Calculated properties

Cs12TiSn3Te12 (P1, no. 1) / HSEsol / calculated minimum direct band gap: 1.97 eV / calculated band gap with SOC: 1.86 eV / density ρ: 4.61 g/cm^3 / decomposition energy ΔEd (compound minus competing phases): 9 meV per atom
Hf4V2O13 (C2/c, no. 15) / hybrid DFT (HSE06) / calculated minimum direct band gap: 3.67 eV